1. cubic Mo (space group No. 229), [01̄1]-oriented step edge, as found on vicinal surfaces inclined toward (100), on the (211) face, single-layer height, without reconstruction: RPBE on rescaled PBEsol geometries (remark: the same calculation in r2SCAN+rVV10 missed its lab check; not converged with the slab's thickness or the k-mesh; depends on the convention for the terraces' area, here their perpendicular projection) step energy anisotropy β(this step)/β(step ∥ [1̄11]) 1.43
2. cubic Ir (space group No. 225), [010] step on the (100) surface, single-layer height, without reconstruction: DFT-PBEsol (remark: the same calculation in r2SCAN+rVV10 missed its lab check; not converged with the slab's thickness or the k-mesh) step energy anisotropy β(this step)/β(step ∥ [011]) 1.77
3. cubic Al (space group No. 225), [112̄]-oriented open step edge on the (111) face, single-layer height, without reconstruction: r2SCAN+rVV10 on rescaled PBEsol geometries (remark: this method missed its lab check; not converged with the slab's thickness or the k-mesh; not resolved from 1) ratio of step energies (this one's per length to that of the A step (close-packed, with a square microfacet)) 1.04
4. Al3Sc, open step along [11-2] on the (111) surface, L12 structure, unreconstructed, one layer high: r2SCAN+rVV10 on rescaled PBEsol geometries (remark: this method missed its lab check) ratio of step energies (this one's per length to that of the A step (close-packed, with a square microfacet)) 1.58
5. cubic Rh (space group No. 225), [010] step on the (100) surface, single-layer height, without reconstruction: RPBE on rescaled PBEsol geometries (remark: the same calculation in r2SCAN+rVV10 missed its lab check) step energy anisotropy β(this step)/β(step ∥ [011]) 1.50, formation energy per unit step length extrapolated to the non-interacting step limit from terrace widths between 5.7 and 13.2 Å 90.3 meV/Å
6. cubic Cu (space group No. 225), [010] step on the (100) surface, single-layer height, without reconstruction: LDA on rescaled PBEsol geometries (remark: the same calculation in r2SCAN+rVV10 missed its lab check) step energy anisotropy β(this step)/β(step ∥ [011]) 1.37, formation energy per unit step length extrapolated to the non-interacting step limit from terrace widths between 5.4 and 12.5 Å 92.0 meV/Å
7. cubic NiAl (space group No. 221), [11̄1] step on the (110) surface, single-layer height, without reconstruction: RPBE on rescaled PBEsol geometries (remark: the same calculation in r2SCAN+rVV10 missed its lab check) step energy anisotropy β(this step)/β(step ∥ [001]) 1.09, formation energy per unit step length extrapolated to the non-interacting step limit from terrace widths between 5.8 and 12.9 Å 112.6 meV/Å
8. cubic W (space group No. 229), [001] step on the (110) surface, single-layer height, without reconstruction: LDA on rescaled PBEsol geometries (remark: the same calculation in r2SCAN+rVV10 missed its lab check) step energy anisotropy β(this step)/β(step ∥ [11̄1]) 1.41, formation energy per unit step length extrapolated to the non-interacting step limit from terrace widths between 4.5 and 13.4 Å 302.1 meV/Å
9. cubic TiN (space group No. 225), [011] step on the (100) surface, single-layer height, without reconstruction: DFT-PBEsol (remark: the same calculation in r2SCAN+rVV10 missed its lab check) step energy anisotropy β(this step)/β(step ∥ [010]) 1.49, formation energy per unit step length extrapolated to the non-interacting step limit from terrace widths between 4.5 and 13.4 Å 349.2 meV/Å